First-principles data

Calculations on the band of the bend of CH bonded to two C and Ru (mixed with the C-C stretch of CH bonded to two C and Ru; the 3rd highest in wavenumber of 6 such; 2 modes per cell) at the reacting site after the step RuCp2 → Ru(C5H5)* + C5H5* on bare Mo(110) surface (cell covering 1.1 square nanometres) with r²SCAN+rVV10 (remark: not checked against measurements; the product may have lower forms) yield an IR intensity per cell from the dynamic dipole normal to the surface of 0.2 km/mol. Calculations on gas-phase ligand exchange between Ta(C₂H₅)(CH₃)₃Cl and Zn(C₂H₅)₂ to form Ta(C₂H₅)₂(CH₃)₃ and Zn(C₂H₅)Cl with r²SCAN-D4//ωB97X-D3(BJ) (remark: not checked against measurements; the saddle lies below the separated products) yield an enthalpy of activation at 298 K (singlet pathway, from separated reactants) of 24.5 kJ mol⁻¹. Calculations on the reaction Al(N(CH3)2)2* → Al(N(CH3)2)* + N(CH3)2* on Al/Rh-terminated RhAl(110) precovered with 11.9 Al per nm² (1.01 nm² of surface per periodic cell) with harmonic transition-state theory on RPBE//rev-vdW-DF2 yield a log10(k1/s⁻¹), forward step, T = 200 °C of 2.3, a log10(k1/s⁻¹), forward step, T = 300 °C of 4.1, a log10(k1/s⁻¹), forward step, T = 400 °C of 5.4 and a 300 °C reverse rate constant per site at unit coverages, log10(k/s⁻¹) of 3.7. With ωB97M-V/SMD//B3LYP-D4, we obtain for Si–Si bond cleavage in the silicon cluster model SiH₃-SiH₃ by NH₂O⁻ in aqueous solution (explicit solvation by 3 further H2O, 1 mol dm⁻³ etchant, by an associative mechanism) (remark: this method missed its lab check; the change with temperature is unreliable) a Gibbs energy of activation at 80 °C taken as the largest increase from the reactants or any preceding minimum of 47.0 kJ mol⁻¹ and a decadic logarithm of the Eyring–Polanyi rate per bond in s⁻¹ at 80 °C with etchant at 1 mol dm⁻³ of 5.9. Calculations on a surface Co atom (bonded to 7 Si, and to O and Ru of the adsorbate; 0.7 Å below the adsorbate-free surface's top heavy atom) beside reacted RuO4 (split into O3Ru (on Co and Si) and O (on Co and Si)) on CoSi₂(111) without adsorbates, its outer trilayer consisting of one Co plane between two Si planes (0.91 nm⁻² coverage) with PBEsol ΔSCF on r²SCAN+rVV10 geometries (remark: its lab check passed, but had no case like this; other products may be lower) yield a ΔBE(Co 2p3/2) vs. the substrate peak of -0.44 eV. Calculations on SiHCl₃* → SiCl₃* + H* on Si-terminated tetragonal MoSi₂(112) with 16.9 preadsorbed Si atoms/nm² (1.24 nm² of surface per periodic cell) with harmonic transition-state theory on r²SCAN+rVV10//rev-vdW-DF2 (remark: the same calculation in rev-vdW-DF2 missed its lab check on clean surfaces' barriers; the surface itself rearranges; the layer rearranges into a lower form than its reference; the layer has a lower arrangement that the search missed; counts from the reactant's rearranged layer; may be too fast, as any rise to the separated fragments isn't counted) yield a log10(k1/s⁻¹), forward step, T = 200 °C of 7.6, a log10(k1/s⁻¹), forward step, T = 300 °C of 8.5 and a log10(k1/s⁻¹), forward step, T = 400 °C of 9.1. With r²SCAN on r²SCAN+rVV10 geometries, we obtain for an O atom (bonded to H and C, and to Hf of the surface; donating an H bond to O) of intact adsorbed MeOH on bare, unpassivated amorphous HfO₂ (0.84 nm⁻² coverage) (remark: one small patch, and a learned potential made the glass; at best metastable, as a reacted form is lower) an initial-state Bader charge of O (no core hole) of -1.28 e, a final-state Bader charge of O, including the core-hole charge of -0.79 e and an adsorbate Bader electron gain in the core-hole state (overstates charge transfer) of 0.22. With r²SCAN, we obtain for an O atom (bonded to 1 Ga and 2 Zn; 3.24 Å from the defect) at interstitial H (charge -1; as a hydroxyl; nearest metals Ga at 2.3 Å, Ga at 2.4 Å, Ga at 2.4 Å, Zn at 2.7 Å and Ga at 3.1 Å) in amorphous Ga-Zn oxide (Ga:Zn = 5:1) (remark: not checked against measurements; a learned potential made the glass; metals trap two of the electrons; includes a lasting rearrangement of the glass; without the cell's charged background, about 0.2 eV higher per unit of positive charge; with the core hole its sign may differ) an O 1s binding energy shift without final-state effects, relative to the O average in the defect-free film of -0.10 eV and an O 1s BE shift (initial state only, same atom, defective minus pristine) of 0.13 eV. With r²SCAN, we obtain for an O atom (bonded to 1 Ga and 3 Zn; 3.86 Å from the defect) at an O vacancy holding two H (charge +2; as one H on metal and a hydroxyl; the missing O was bonded to 2 Ga and 1 Zn; nearest metals Ga at 1.8 Å, Zn at 2.2 Å, Ga at 2.9 Å, Zn at 3.1 Å and Ga at 3.2 Å) in amorphous Ga-Zn mixed oxide with a molar Ga-to-Zn ratio of 1:1 (remark: not checked against measurements; a learned potential made the glass; without the cell's charged background, about 0.2 eV higher per unit of positive charge; with the core hole its sign may differ) an O 1s binding energy shift without final-state effects, relative to the O average in the defect-free film of 0.70 eV and an O 1s BE shift (initial state only, same atom, defective minus pristine) of 0.49 eV. With GGA-PBEsol, we obtain for an ordered substitutional alloy with Li occupying 1/16 of the Cu sites in copper in Fm-3m (Cu₁₅Li (charge state 0, space group Im-3m)) a mean a-axis lattice parameter in terms of the host cell of 3.565 Å. With DD-r²SCAN, we obtain for Tc incorporated on the Ge sublattice (TcGe) in rutile germanium oxide (M_tot = 3 μ_B at q = 0, M_tot = 2 μ_B at q = -1) a (0/1-) level relative to the valence band maximum of 4.21 eV and a (0/1-) level's depth below the conduction band minimum of 0.79 eV. With rev-vdW-DF2, we obtain for CH₂CH₂OH adsorbed on Ru(0001) precovered with 0.6 cymene per nm² (1.59 nm² cell, cymene: p-cymene) a nearest-neighbour C_ads–Ru_surf distance of 2.16 Å, a nearest-neighbour O_ads–Ru_surf distance of 2.23 Å, a longest C–H bond in the adsorbed species of 1.11 Å, a C–C bond distance in the adsorbate of 1.51 Å, a d_C–O of the adsorbed species of 1.47 Å and a d_O–H of the adsorbed species of 0.98 Å. With r²SCAN, we obtain for an O atom (bonded to 1 In, 1 Ga and 1 Zn at 1.82 to 2.05 Å) in amorphous oxide with a metal composition of In:Ga:Zn = 2:3:1 (defect-free, melt-quenched sample 4) (remark: such values missed their lab check; a learned potential made the glass) a C_Q(¹⁷O) of -5.47 MHz and a quadrupolar asymmetry parameter ηQ of 0.75. With DD-PBE0 on HSE06 geometries, we obtain for a Ta–Sr defect pair (TaZr–SrZr) in monoclinic zirconium oxide (charge -2, spin 1/2, about C1 symmetry, nucleus: Zr with 7 O at 1.99 to 2.32 Å, 3.92 Å from the atom with the most spin) (remark: hardly checked against measurements for such a metal; the isotropic part lacks core polarization) a ⁹¹Zr anisotropic hyperfine coupling constant b (A∥ = a + 2b) of 1.27 MHz. With ωB97M-V//r²SCAN+rVV10, we obtain for the reaction Al* + 3 F* + 2 Hdmae(g) → Al vacancy + AlF(dmae)2(g) + 2 HF(g) (dmae = 2-dimethylaminoethoxide) at a top Al atom (originally bonded to 3 F and 3 O) on fluorinated α-Al₂O₃(0001) with 10.2 F/nm² (with surface reconstruction, 1.37 nm² surface cell) (remark: r2SCAN+rVV10 missed its lab check on which materials etch; the surface has many rebuilt forms, and lower ones may exist) a ΔE_rxn per atom removed (overall reaction) of 3.56 eV. Calculations on a Zn atom (bonded to 3 O; to 4 O without the defect; 1.68 Å from the defect) at an O vacancy (charge 0; the missing O was bonded to 4 Zn; nearest metals Zn at 1.6 Å, Zn at 1.6 Å, Zn at 1.7 Å, Zn at 2.1 Å and Ga at 3.5 Å) in amorphous In-Ga-Zn oxide (In:Ga:Zn = 5:1:6) with LAK on r²SCAN geometries (remark: such values missed their lab check; a learned potential made the glass) yield a C_Q (e²qQ/h) of ⁶⁷Zn of 10.1 MHz. Calculations on interstitial O in amorphous InGaZnO4 (at a site where it rests at charge 0 as a peroxide ion, with O bonded to Ga at 1.98 Å, Zn at 2.23 Å, In at 2.25 Å, and O bonded to Ga at 1.97 Å, Zn at 2.43 Å) with r²SCAN (remark: a learned potential made the glass; not checked against measurements, and a related check on crystals missed; one site in one model) yield a (0/2-) level relative to the valence band maximum of 0.14 eV. With r²SCAN-D4//ωB97X-D3(BJ), we obtain for the unimolecular gas-phase decomposition of La(OAc)₃ to La(OAc)₂ + OAc (remark: not checked against measurements) an energy required to break the bond at T = 0 K of 5.53 eV. With LAK on r²SCAN geometries, we obtain for a Zn atom (neighbours O at 1.87, 1.93 and 2.15 Å; H at 1.76 Å; nearest metal Zn at 2.58 Å; 1.76 Å from the defect) at an O vacancy holding one H (charge -1; as H on metal; the missing O was bonded to 4 Zn; nearest metals Zn at 1.9 Å, Zn at 1.9 Å, Zn at 2.0 Å, Zn at 2.5 Å and In at 3.0 Å) in amorphous In-Zn mixed oxide with a molar In-to-Zn ratio of 1:5 (remark: such values missed their lab check; a learned potential made the glass; it may ionize in a larger cell; metals trap two of the electrons, and in HSE06 such forms are almost never as stable as charge +1) a C_Q (e²qQ/h) of ⁶⁷Zn of -27.5 MHz and a quadrupolar asymmetry parameter ηQ of 0.80. With LC-ωPBE-D3(BJ)/SMD//B3LYP-D4, we obtain for the hydrolytic cleavage of the Si–N bond of Si(NH₂)₂-NH in the cyclic silicon nitride cluster Si(NH₂)₂NH(SiH₂NH)₃ by aqueous acid (H₃O⁺) (explicit solvation by 3 further H2O, 1 mol dm⁻³ etchant, by an associative mechanism) (remark: this method missed its lab check) a ΔG(INT3, adduct) vs. separated reactants at 25 °C of -43.2 kJ mol⁻¹, a ΔG(separated reactants → adduct Int4) at 25 °C of -41.9 kJ mol⁻¹, a ΔG_TS4 relative to the sum of the isolated reactants (Si-N scission, T = 25 °C) of -30.4 kJ mol⁻¹ and a relative Gibbs energy of the post-reaction complex (25 °C, separated reactants as zero) of -105.0 kJ mol⁻¹. Calculations on a neutral Ga atom on In's site in clean InAs(001)-β2(2×4) (2.96 nm² cell) with r²SCAN+rVV10 yield a mean length of the Ga atom's bonds to the host (in the second atomic layer (a fourfold site)) of 2.52 Å, a mean length of the Ga atom's bonds to the host (in the second atomic layer (a threefold site)) of 2.44 Å, an average bond length between Ga and its host neighbors in the fourth atomic layer of 2.47 Å and a mean bond length ⟨d(Ga–host)⟩ for Ga at a site in the 6th atomic layer of 2.47 Å. With LAK on r²SCAN geometries, we obtain for InAlP₂ (P-4m2) with 6.25% Ge substitution for P (1.4×10²¹ cm⁻³) (chemically ordered alloy, periodic neutral impurities, r2SCAN lattice of the undoped host, spin-orbit coupling neglected) (remark: not checked against measurements; its carriers are neither clearly free nor bound; the valence band edge is ill-defined) a shift due to doping of the lowest-energy minority-spin level arising from the splitting of the valence band maximum (VBM) of -0.275 eV, a minority-spin spectral weight of the lowest VBM sublevel of 24 %, a shift of the second-lowest minority-spin VBM-derived level upon doping of 0.243 eV, a VBM spectral weight in the second lowest of its split levels (minority spin) of 41 %, a shift on doping of the third-lowest level into which the valence band edge splits, minority spin of 0.841 eV and a weight in the minority-spin spectral function of the third-lowest split valence-band-edge level of 24 %. Calculations on a Ga atom (bonded to 5 O; 3.78 Å from the defect) at interstitial H (charge -1; as a hydroxyl; nearest metals Zn at 2.3 Å, Ga at 2.5 Å, Ga at 3.1 Å, Zn at 3.4 Å and Ga at 3.4 Å) in amorphous Ga-Zn oxide (Ga:Zn = 2:1) with r²SCAN (remark: not checked against measurements; a learned potential made the glass; metals trap two of the electrons; without the cell's charged background, about 0.2 eV higher per unit of positive charge; with the core hole its sign may differ) yield a Ga 1s binding energy shift without final-state effects, relative to the Ga average in the defect-free film of 0.01 eV and a Ga 1s BE shift (initial state only, same atom, defective minus pristine) of -0.03 eV. Calculations on Cl incorporated on the P sublattice (ClP) in gallium(III) phosphide (M_tot = 0 μ_B at q = +2, M_tot = 1 μ_B at q = +1) with DD-r²SCAN (remark: one charge is never the lowest (negative U); such values missed their lab check) yield a Franck–Condon shift dFC in charge state +2, from the geometry of charge state +1 of 0.06 eV, a SHR in charge state +2, from the geometry of charge state +1 of 1.9, an effective phonon energy ħΩ in charge state +2, along the +2/+1 configuration coordinate of 23 meV, a Franck–Condon shift dFC in charge state +1, from the geometry of charge state +2 of 0.05 eV, a SHR in charge state +1, from the geometry of charge state +2 of 1.8 and an effective phonon energy ħΩ in charge state +1, along the +2/+1 configuration coordinate of 23 meV.